According to r2SCAN+rVV10, BiRh₂RbSb (space group I4mm, no. 107) has a mean Bader basin volume (Rb) of 27.1 Å³, a mean Bader basin volume (Rh) of 20.9 Å³, a mean Bader basin volume (Bi) of 33.1 Å³ and a mean Bader basin volume (Sb) of 30.1 Å³. According to r2SCAN meta-GGA, GaAg₆Ba₁₂ (space group Im3̄, no. 204) has a mean Bader basin volume (Ba) of 38.7 Å³, a mean Bader basin volume (Ag) of 40.9 Å³ and a mean Bader basin volume (Ga) of 64.9 Å³. According to r2SCAN meta-GGA, Ga₄ZnLa₅ (space group P4/mmm, no. 123) has a mean Bader basin volume (La) of 24.9 Å³, a mean Bader basin volume (Zn) of 27.0 Å³ and a mean Bader basin volume (Ga) of 29.1 Å³. According to r2SCAN meta-GGA, AuMgCa (space group Pnma, no. 62) has a mean Bader basin volume (Ca) of 15.0 Å³, a mean Bader basin volume (Mg) of 9.0 Å³ and a mean Bader basin volume (Au) of 46.5 Å³.